Calculations on CaMgV4O10 in Amm2 with CHGNet 0.3.0 (machine-learned potential) yield a volume per atom of 14.1 Å³/atom.

Calculations on neutral interstitial tin (Sn_i) in Sn4Bi2P in R-3m (28-atom cell, from the pure elements) with vdW-DF-C09 (remark: doubtful: it includes the strain energy of another functional's geometry) yield a defect formation energy of 1.02 eV.

Calculations on a (110) slab of Nb3SiN in Cmcm (9.4 Å film) with PBEsol+DMFT yield a largest local d moment surviving at long times in the paramagnet of 0.164 Bohr magnetons, a max. instantaneous d moment of 1.725 Bohr magnetons and a mass enhancement factor of 1.107.

With r2SCAN+D3(BJ)-ATM+SOC, we obtain for a (001) slab of Ca4IrCu in C2/c (5.3 Å film) an electron work function of 2.54 eV.